Calculated properties

Calculations on an O atom (bonded to 1 Ga and 2 Zn at 1.81 to 2.00 Å) in a-In–Ga–Zn–O with cation ratio In:Ga:Zn = 1:1:2 (no defects, quench #3) with LAK on r²SCAN geometries (remark: such values missed their lab check; a learned potential made the glass) yield an electric quadrupole coupling constant C_Q of the O-17 nucleus of 3.86 MHz.

Calculations on a S substitutional on O (S_O) in monoclinic hafnium oxide (P21/c) (O site with 3 Hf ligands, mean bond length 2.08 Å, net spin moment 0 μB when the charge is +8 and 1 μB when it is +7) with DD-r²SCAN (remark: it has rearranged away from the named sites; the same atoms are lower as another defect; one charge is never the lowest (negative U); an unsure charge correction; the host also self-traps holes; such values missed their lab check) yield an E_abs for hole photoemission to the valence band from q = +8 (vertical) of 4.52 eV.

With GGA-PBEsol, we obtain for interstitial N at the Si-terminated CoSi2(111)/Ta-terminated WC-type TaN(0001) coincidence interface (areal solute density 1/0.86 nm⁻², commensurate 7:12 surface cells, θ = 10.9°, ε(TaN) = -2.2%, -2.2%) (remark: the same calculation in r2SCAN missed its lab check; an idealized interface, with no sites tried inside the TaN; the conductor would break within itself first) a Rice-Wang embrittlement energy per solute atom, signed negative for embrittlers and positive for cohesion enhancers, solute ending up on the CoSi2 fracture surface of 1.43 eV.

With r2SCAN meta-GGA, we obtain for a vacancy of Si next to interstitial Li in diamond cubic Si (Fd-3m) (net spin 3 μB at charge 0 and 2 μB at charge -1) (remark: the spin is unsure; such energies were too low in their lab check) a photon energy of vertical emission on electron capture at charge 0, if radiative of 0.20 eV, a vertical photoionisation energy for electron release from charge state -1 of 0.41 eV, a vertical luminescence energy for valence-band hole capture, initial defect charge -1 of 0.36 eV and an E_abs for hole photoemission to the valence band from q = 0 (vertical) of 0.58 eV.

Calculations on SiHF* ⟶ SiH* + F* at the Si-terminated (011) facet of IrSi (lattice constants b < a < c) with RPBE//rev-vdW-DF2 (remark: not checked against measurements) yield a ΔE of reaction with adsorbates at infinite separation of -0.12 eV.

With r²SCAN+rVV10, we obtain for lutetium and tantalum co-doped o-HfO2 (Pbcn), dopant contents 12.5% Lu and 12.5% Ta of cation sites (stress-free, Hf24Lu4Ta4O64 SQS supercell, one configuration) (remark: not checked against measurements) a smallest of the three pseudocubic lattice parameters of 4.907 Å, a length of the middle pseudocubic axis of 5.212 Å and a long-axis lattice parameter of the pseudocubic cell of 5.720 Å.

Calculations on an O atom (bonded to 2 In, 1 Ga and 2 Zn; to 1 In, 1 Ga and 2 Zn without the defect; 2.54 Å from the defect) at an O vacancy holding one H (charge +1; as H on metal; the missing O was bonded to 3 In and 1 Ga; nearest metals Ga at 1.9 Å, In at 2.3 Å, In at 2.4 Å, In at 2.5 Å and In at 3.0 Å) in underdense amorphous InGaZnO4 of density 5.53 g/cm³ with r2SCAN meta-GGA (remark: such values missed their lab check; a learned potential made the glass) yield an electric quadrupole coupling constant C_Q of the O-17 nucleus of 0.85 MHz and a η (EFG) of 0.51.

Calculations on the fcc Rh Σ3(111)[1-10] symmetric tilt GB (coherent twin) with O solute (interstitial dopant, areal concentration 5.33×10¹⁸ m⁻²) with LAK + Landauer transport (remark: the same calculation in r2SCAN missed its lab check on pure metals' clean boundaries; the solute hardly binds there; the solute's site lies off the boundary plane; may not be converged) yield a RA_doped − RA_clean of 0.439 fΩ m², an AR of 0.507 fΩ m², a 1 − T̄ (T̄ = mean electron transmission probability) of 53.1 % and a Landauer conductance per unit area of 1.048 ×10¹⁵ S/m².

With DD-PBE0 on HSE06 geometries, we obtain for C on Si's site next to a vacancy of Si in zinc-blende SiGe (F-43m) (an ordered alloy, charge -1, spin 1/2, about Cs symmetry, nucleus: C with 4 Ge at 2.07 to 2.09 Å, part of the defect, 4.51 Å from the atom with the most spin) (remark: the ground state is unsure; may be spin-contaminated) an atomic spin population (Voronoi partitioning) of -0.010 electrons.

Calculations on the (111) surface of iridium covered by one quarter of a monolayer of oxygen with r²SCAN+rVV10 (remark: the added element's arrangement is assumed) yield an E_d − E_F (outermost-layer Ir atoms) of -2.46 eV.

With PBEsol on HSE06 geometries, we obtain for the vacancy-F pair (Vac_Si–F_i) in 4H-silicon carbide (4H polytype, charge -1, spin 1, on the hexagonal site of Si, about Cs symmetry, nucleus: Si with 4 C at 1.81 to 1.90 Å, 1.81 Å from the atom with the most spin, mean of 2 alike) an atomic spin population (Voronoi partitioning) of 0.010 electrons.

With r²SCAN+rVV10, we obtain for the reaction SiMe3(NHSiMe3) → hmds* + H* (by N-H scission; SiMe3(NHSiMe3) = hexamethyldisilazane) on bare ruthenium(0001) (cell footprint 1.01 nm²) (remark: this method missed its lab check on barriers) a surface reaction barrier starting from the adsorbed state of 0.93 eV and an E_TS − E(separated reactants) of -0.14 eV.